Fe3Ni3Pt (I4mm) by r²SCAN => mean density of states in a window of roughly ±0.4 eV centred on E_F 0.847 states/eV per atom, spin polarisation in the vicinity of the Fermi level -61.66 %, maximum spin magnetic moment on a single atom 2.985 Bohr magnetons
LiScPdSn (F-43m), Tl substituting for Sn, 1 in 8 by PBEsol => substitutional energy 1.1 eV